We ran CHGNet 0.3.0 (machine-learned potential) on BaPbNb$_{2}$O$_{6}$ (P4mm, No. 99) ((001)-plane biaxial strain: +2%) and found that its energy relative to the unstrained cell is 7.242 meV/atom and its mean in-plane stress, positive in tension is 4.043 GPa.
When Na$_{2}$MnSnTe$_{4}$ (Cm, No. 8) (strained +3.6% in shear between [010] and [100]) is calculated with MACE-MPA-0 (machine-learned potential), the energy relative to the unstrained cell is 0.759 meV/atom and the shear stress is 0.220 GPa.
We ran DFT (PBE) on HfO2 (Pca21) (+3% biaxial strain in the (001) plane) and found that its energy relative to the unstrained cell is 23.39 meV/atom and its mean in-plane stress, positive in tension is 9.639 GPa.
When CdGa2SnO6 (P-3m1) (-1% biaxial strain in the (0001) plane) is calculated with PBE+D3(BJ), the energy relative to the unstrained cell is 1.441 meV/atom and the mean in-plane stress, positive in tension is -1.932 GPa.
We ran DFT (PBE) on Mg$_{3}$GaAlO$_{6}$ (R3m, No. 160) (uniaxial strain ∥ [0001]: +0.5%) and found that its energy relative to the unstrained cell is 0.177 meV/atom and its uniaxial stress, positive in tension is 1.020 GPa.
We ran PET-OMat-S+D3(BJ) (machine-learned potential) on Mo$_{4}$SSe$_{4}$Te$_{3}$ (P3m1, No. 156) ((0001)-plane biaxial strain: +2%) and found that its energy relative to the unstrained cell is 9.976 meV/atom and its mean in-plane stress, positive in tension is 3.703 GPa.
When Al$_{5}$P$_{4}$As (I$\bar{4}$, No. 82) ((001) plane strained biaxially by -3%, remaining dimensions unchanged) is calculated with PET-OMAD-S (machine-learned potential), the energy relative to the unstrained cell is 22.07 meV/atom and the mean in-plane stress, positive in tension is -6.035 GPa.
We ran CHGNet 0.3.0 (machine-learned potential) on InGa$_{3}$N$_{4}$ (Cm, No. 8) ((100)-plane biaxial strain: -1%) and found that its energy relative to the unstrained cell is 1.925 meV/atom and its mean in-plane stress, positive in tension is -2.499 GPa.